Computed values

1. Y2Al3BN6 [Cm], at 6 GPa: HSEsol theoretical smallest direct gap 3.325 eV